DFT (r2SCAN) gives MgBi2O6 in P4_2/mnm (ε_biax = +2% in the (001) plane) (remark: doubtful: two programs disagree under PBEsol) an absorption index k at 193 nm of 0.608. DFT-PBEsol gives CuCrTe2 in R-3m (under 8 GPa) a mean density of states in a window of roughly ±0.2 eV centred on E_F of 0.433 states/eV per atom, an average Fermi velocity of 4.506 10⁵ m/s, a spin polarisation of the electronic states near the Fermi level of -17.68 % and a maximum local spin moment of 2.173 μB. DFT (r2SCAN) predicts that strontium nitride in C2/m (+1.5% [100] uniaxial strain) has a hole conductivity effective mass (directional harmonic mean) of 1.458 mₑ, an E(ε) − E(0) of 0.515 meV per atom and a σ_uniaxial (tensile > 0) of 0.555 GPa. DFT-PBEsol predicts that Ta3NbFe4Co4Ga4 in P-43m (+3% biaxial strain parallel to (111), zero out-of-plane strain) (remark: doubtful) has an E(ε) − E(0) of 34.70 meV per atom. DFT (r2SCAN) gives Al7N2P5 in I-4m2 an effective mass of electrons of 0.30 mₑ. SevenNet-0 (machine-learned potential) predicts that V3Pt5 in Cmmm has a mean atomic volume of 14.6 A^3/atom. r2SCAN+D3(BJ) gives C3H12AlN in R3m (under 3 GPa) (remark: doubtful) an effective mass of electrons of 1.82 mₑ. DFT (r2SCAN) gives LaCdIn in P63mc a mean atomic volume of 28.1 A^3/atom. vdW-DF2 gives C7H8N2O2 in P-1 (remark: doubtful) an effective mass of electrons of 6.88 mₑ. DFT (r2SCAN) predicts that Ti5Cr3 in P4/mmm (on the lattice of V5Cr3) has a mean density of states in a window of roughly ±0.2 eV centred on E_F of 1.446 states/eV per atom. DFT-PBEsol gives Mo4NbN4 in I4/m a mean atomic volume of 10.6 A^3/atom. hybrid DFT (HSE06) gives CO2 in Fm-3m (remark: doubtful: it includes the strain energy of another functional's geometry) an energy difference ΔE with respect to the Cc phase of 3767 meV per atom.